Q: What does HSE06 on r2SCAN geometries give for an In atom (bonded to 5 O; 3.33 Å from the defect) at interstitial H (charge +1; as a hydroxyl; nearest metals Zn at 2.4 Å, In at 2.6 Å, In at 2.7 Å, In at 2.7 Å and Zn at 3.0 Å) in amorphous In-Zn oxide (In:Zn = 2:1) (remark: such values missed their lab check, which had only other elements; a learned potential made the glass; includes a lasting rearrangement of the glass)?
A: The ¹¹⁵In NMR quadrupolar coupling parameter C_Q is -219 MHz.

Q: What does HSE06 on r2SCAN geometries give for an In atom (bonded to 5 O at 2.05 to 2.21 Å) in amorphous In2O3 (defect-free, quenched sample 6) (remark: such values missed their lab check, which had only other elements; a learned potential made the glass)?
A: The ¹¹⁵In NMR quadrupolar coupling parameter C_Q is -192 MHz.

Q: What does r²SCAN give for an In atom (bonded to 6 O; 3.73 Å from the defect) at an O vacancy holding one H (charge +1; as H on metal; the missing O was bonded to 4 In; nearest metals In at 2.1 Å, In at 2.2 Å, In at 2.6 Å, In at 2.6 Å and In at 3.7 Å) in amorphous In-Ga-Zn oxide (In:Ga:Zn = 3:1:1) (remark: such values missed their lab check, which had only other elements; a learned potential made the glass)?
A: The ¹¹⁵In NMR quadrupolar coupling parameter C_Q is 160 MHz and the asymmetry η_Q of the quadrupole coupling tensor is 0.87.